Calculated properties

| compound | case | method | remark | shortest interfacial C-Hf bond, adsorbate C to substrate Hf [Å] | largest Pt-C bond length change, adsorbed minus free molecule [Å] | largest change in C–C bond distance upon adsorption [Å] |
|---|---|---|---|---|---|---|
| Pt(MeCp)Me3 adsorbed on fluorinated monoclinic HfO2(001), with 7.6 bridging F per nm² | coverage 0.95 per nm², intact | r2SCAN+rVV10 | one of several forms of this termination; the surface is metastable, as it has a lower form | 2.68 | 0.039 | 0.022 |